Simulation summary

crystal, system, theory, remark, result
W(NtBu)2(NMe2)2 adsorbed on a free sheet of graphene, "coverage 0.77 per nm², intact", r²SCAN+rVV10, -, Bader net charge on the adsorbed molecule or its fragments -0.01 e; work function shift upon adsorption -0.15 eV
RuCl adsorbate on Al-terminated RuAl(100) bearing 5.6 I atoms nm⁻², 1.07 nm² cell, rev-vdW-DF2, -, net adsorbate charge (Bader partitioning of the electron density) -1.43 e; adsorbate-induced work function change 0.15 eV; ω_max of the adsorbate (harmonic) 253 cm⁻¹
Si-terminated MoSi2(10-11) slab (hexagonal bulk structure) with CH3CH2CH2 adsorbed, -, rev-vdW-DF2, -, "net adsorbate charge (Bader partitioning of the electron density) -0.60 e; work-function difference between the surface with and without the adsorbate, one adsorbate per 1.07 nm² -0.47 eV; ω_max of the adsorbate (harmonic) 3005 cm⁻¹"
HfCl4 on clean α-MoO3(010), "coverage 0.77 per nm², intact", r²SCAN+rVV10, -, Bader net charge on the adsorbed molecule or its fragments 0.06 e; adsorption-induced vacuum level shift 0.52 eV
adsorbed Ni(CO)4 on bare Cu(111), "coverage 1.14 per nm², intact", r²SCAN+rVV10, -, Bader net charge on the adsorbed molecule or its fragments -0.49 e; work function shift upon adsorption -0.07 eV
3-hexyne adsorbed on amorphous SiO2 with 4.1 F per nm², "coverage 0.69 per nm², intact", r²SCAN+rVV10, "one small patch, and a learned potential made the glass; the surface is metastable, as it has a lower form", Bader net charge on the adsorbed molecule or its fragments 0.02 e; adsorption-induced vacuum level shift -0.09 eV
"SiMe3(NMe2) adsorbed on fluorinated bixbyite Y2O3(111), with 3.1 bridging F per nm²", "coverage 0.52 per nm², intact", r²SCAN+rVV10, -, Bader net charge on the adsorbed molecule or its fragments 0.00 e; adsorption-induced vacuum level shift -0.37 eV
SiI2CH2CHCH2 adsorbed on Si-terminated PtSi(011) (axes b < a < c), -, rev-vdW-DF2, -, "net adsorbate charge (Bader partitioning of the electron density) -0.94 e; work-function difference between the surface with and without the adsorbate, one adsorbate per 1.58 nm² -0.56 eV; ω_max of the adsorbate (harmonic) 2980 cm⁻¹"
SiF3 adsorbed on Ru(0001), -, rev-vdW-DF2, -, "net adsorbate charge (Bader partitioning of the electron density) -0.19 e; work-function difference between the surface with and without the adsorbate, one adsorbate per 1.02 nm² 0.46 eV; ω_max of the adsorbate (harmonic) 866 cm⁻¹"
CH3COOH on the clean Ir(111) surface, "coverage 0.98 per nm², intact", r²SCAN+rVV10, -, Bader net charge on the adsorbed molecule or its fragments 0.04 e; work function shift upon adsorption -1.15 eV
O2 adsorbed on Rh(111) with an O precoverage of 9.9 nm⁻², 1.01 nm² cell, rev-vdW-DF2, "the layer rearranges into a higher form than its reference, and a lower one may exist; the search may have missed a lower arrangement of the layer", net adsorbate charge (Bader partitioning of the electron density) -0.53 e; adsorbate-induced work function change 0.13 eV; ω_max of the adsorbate (harmonic) 855 cm⁻¹
"Hf(OMe)4 adsorbed on Mo(110), with half a layer of O in threefold hollows (2×1)", "coverage 0.89 per nm², intact", r²SCAN+rVV10, -, Bader net charge on the adsorbed molecule or its fragments 0.12 e; work function shift upon adsorption -0.89 eV